compound, space group, system, functional, theoretical largest energy gap near the Fermi level [eV], theoretical HOMO-LUMO energy gap ΔE_HL [eV], net magnetic moment of the simulation cell (spin only) [μ_B], maximum site-projected spin moment [μ_B]
Li2NiO3, No. 12, "Co-for-Ni substitution, 1/12 substitution", hybrid DFT (HSE06), 2.878, 2.878, 1, 0.984